graphite (0001) substrate, one impact of a neutral 36 eV Ar atom, incident along the normal, on a line that passes 0.08 Å from C at the top and 1.36 Å from C at the top, slab at 0 K
functional: r2SCAN molecular dynamics
remark: not checked against measurements; one trajectory, not a mean
number of the slab's bonds left broken: 0.00

bare Pt(111), one impact of a neutral 4 eV Xe atom, incident at 45° from the normal, on a line that passes 1.09 Å from Pt at the top and 1.00 Å from Pt at the top, slab at 0 K
functional: r2SCAN molecular dynamics
remark: not checked against measurements; one trajectory, not a mean
number of the slab's bonds left broken: 0.00

pristine W(100), one impact of a neutral 25 eV He atom, incident along the normal, on a line that passes 1.41 Å from W at the top and 1.74 Å from W at the top, slab at 0 K
functional: r2SCAN molecular dynamics
remark: not checked against measurements; one trajectory, not a mean
number of the slab's bonds left broken: 0.00

adsorbate-free buckled-dimer Si(100)-p(2×2) surface, one impact of a neutral 35 eV Ar atom, incident along the normal, on a line that passes 1.79 Å from Si at the top and 0.84 Å from Si 1.4 Å below the top, slab at 0 K
functional: r2SCAN molecular dynamics
remark: not checked against measurements; one trajectory, not a mean
number of the slab's bonds left broken (between the atoms that remain, after relaxing): 7
number of new bonds in the slab (between the atoms that remain, after relaxing): 12

fluorinated monoclinic HfO<sub>2</sub>(-111) surface with 18.3 F atoms per nm², one impact of a neutral 25 eV Ar atom, incident along the normal, on a line that passes 1.14 Å from F 1.0 Å above the top and 1.30 Å from Hf 0.5 Å below the top, slab at 0 K
functional: r2SCAN molecular dynamics
remark: not checked against measurements; one trajectory, not a mean
number of the slab's bonds left broken (between the atoms that remain, after relaxing): 1
number of new bonds in the slab (between the atoms that remain, after relaxing): 0.00

pristine Mo(110), one impact of a neutral 25 eV F atom, incident along the normal, on a line that passes 0.87 Å from Mo at the top and 0.84 Å from Mo 2.1 Å below the top, slab at 0 K
functional: r2SCAN molecular dynamics
remark: not checked against measurements; one trajectory, not a mean
number of the slab's bonds left broken: 0.00